First-principles data

With ωB97M-V/C-PCM//B3LYP-D4, we obtain for the aqueous reaction HOCl + SiH(SiH3)2(OSiH3) → HCl + SiH(SiH3)(OSiH3)2 (undissociated molecules at 1 mol/L in pure water, no explicit solvent) (remark: checked against only a few measurements) a free energy of reaction ΔGr (T = 25 °C) of -448.3 kJ mol⁻¹.
With r2SCAN-D4/SMD//B3LYP-D4, we obtain for the aqueous reaction HF + SiF3(SbH2) → SiF4 + SbH3 (undissociated molecules at 1 mol/L in pure water, no explicit solvent) (remark: checked against only a few measurements; the continuum hydrates HF too weakly) a free energy of reaction ΔGr (T = 25 °C) of -100.6 kJ mol⁻¹.
With ωB97M-V/C-PCM//B3LYP-D4, we obtain for the aqueous reaction Si(OH)(NH2)2(N(SiH3)2) + H2O2 → Si(OH)(NH2)2(OOH) + SiH3(NHSiH3) (undissociated molecules at 1 mol/L in pure water, no explicit solvent) (remark: checked against only a few measurements) a free energy of reaction ΔGr (T = 25 °C) of -23.2 kJ mol⁻¹.
Calculations on the aqueous-phase reaction between HF and Si(OH)3(Si(GeH3)2(SiH3)) producing SiF(OH)3 and SiH(GeH3)2(SiH3) (in pure water, 1 M undissociated molecules, continuum solvation only) with r2SCAN-D4/SMD//B3LYP-D4 (remark: checked against only a few measurements; the continuum hydrates HF too weakly) yield a free energy of reaction ΔGr (T = 25 °C) of -146.1 kJ mol⁻¹.